First-principles data

The removal of one surface atom as GaF3(g) on initially clean GaN(10-10) with 4.1 adsorbed HF molecules per nm² (0.99 nm² cell) was studied in rev-vdW-DF2//r2SCAN+rVV10 (remark: not checked against measurements; an upper bound), where its lowest removal energy found among the sites, with any ligands supplied by the surface equals 6.32 eV.
An In atom (bonded to 6 O; 2.72 Å from the defect) at an O vacancy holding one H (charge +1; as H on metal; the missing O was bonded to 3 In and 1 Ga; nearest metals In at 2.2 Å, Ga at 2.3 Å, In at 2.3 Å, In at 2.7 Å and Ga at 3.6 Å) in amorphous InGaZnO4 was studied in r2SCAN (remark: not checked against measurements; a learned potential made the glass; without the cell's charged background, about 0.2 eV higher per unit of positive charge; with the core hole its sign may differ), where its In 1s BE shift (initial state only) vs. mean In BE of the defect-free film equals 0.43 eV and its In 1s binding energy shift in the initial-state approximation, relative to the same atom without the defect equals 0.09 eV.
Within r2SCAN, ordered Ge-for-Si substitution (1 per 32 Si sites) in silicon (Fd-3m) (neutral Si31Ge cell of symmetry I-43m, in tension along [111], other stresses relaxed) is found to have a spacing of the Si-Si neighbours stretched most by the load at 0% strain in tension of 2.359 Å, a spacing of the Si-Si neighbours stretched most by the load at 1% strain in tension of 2.374 Å, a spacing of the Si-Si neighbours stretched most by the load at 2.5% strain in tension of 2.397 Å, a spacing of the Si-Si neighbours stretched most by the load at 5% strain in tension of 2.441 Å, a spacing of the Si-Si neighbours stretched most by the load at 7.5% strain in tension of 2.491 Å and a spacing of the Si-Si neighbours stretched most by the load at 10% strain in tension of 2.546 Å.
Within r2SCAN+rVV10, an isolated Mo adatom on Ru(0001) under 1.5% biaxial tensile strain (remark: not checked against measurements) is found to have a hopping barrier along the easiest diffusion direction of 0.585 eV.
SiHN(CH3)2(ads) on TiSi(210) (Si-term., b < c < a) was studied in r2SCAN+rVV10//rev-vdW-DF2 (remark: the same calculation in rev-vdW-DF2 missed its lab check), where its ΔEf [CH4(g)/NH3(g)/SiH4(g)/H2(g) reference] equals 0.59 eV.
Within r2SCAN, an O atom (bonded to 3 In; to 3 In and 1 Zn without the defect; 2.50 Å from the defect) at interstitial H (charge +1; as a hydroxyl; nearest metals Zn at 2.4 Å, Zn at 2.4 Å, In at 2.7 Å, In at 2.8 Å and In at 2.8 Å) in amorphous In-Ga-Zn oxide (In:Ga:Zn = 2:1:3) (remark: such values missed their lab check; a learned potential made the glass) is found to have a ¹⁷O NMR quadrupolar coupling parameter C_Q of 2.68 MHz and an asymmetry parameter of the nuclear quadrupole interaction of 0.16.
the gas-phase dissociative ionization e⁻ + In(Me-amd) → In⁺ + Me-amd + 2 e⁻ (Me-amd: N,N'-dimethylacetamidinato) was studied in PBE0-D3(BJ)//ωB97X-D3(BJ) (remark: not checked against measurements), where its thermochemical threshold at 0 K equals 8.95 eV.
Within HSE06 (partly with r2SCAN force constants) + T-matrix and Boltzmann transport, a Se-on-Ge substitution (Se(Ge)) in zinc-blende Ge0.5Si0.5 (F-43m) (ordered model, charge +2, no free-carrier scattering) (remark: the same calculation in r2SCAN missed its lab check on dopants that give free carriers; from a small supercell, whose images affect the defect strongly; the real, disordered material conducts heat much less well) is found to have a 300 K lattice thermal conductivity at a defect density of 1E17 cm-3 of 133 W/(m K), a phonon heat conductivity for 1 × 10¹⁸ defects per cubic centimetre at 300 K of 132 W/(m K), a κph (T = 300 K, n_def = 1 × 10¹⁹ cm⁻³) of 128 W/(m K), a 300 K lattice thermal conductivity at a defect density of 1E20 cm-3 of 100 W/(m K) and a lattice thermal conductivity κL (300 K, 1e21 defects/cm³) of 45.6 W/(m K).